First-principles data

compound, case, method, "site-projected magnetic moment at the solute, μ_solute [μB]", "difference in total spin moment between the defective and perfect supercells, M(defect) − M(perfect) [μB]"
Ag, "niobium–vacancy pair (Nb_Ag–v_Ag), in the lowest form on its migration path", DFT-r2SCAN, 1.8, 2.8